Calculated properties

formula  symmetry  case  theory  lattice constant a [Å]  lattice constant c [Å]  density [g/cm³]  mean distance to the nearest neighbour [Å]  shortest distance from N to its first shell of neighbours [Å]  longest distance from N to its first shell of neighbours [Å]
V2SiN2S2  #187  -2.4% biaxial strain parallel to (0001)  PBE  2.948  10.46  4.686  2.053  1.702  2.138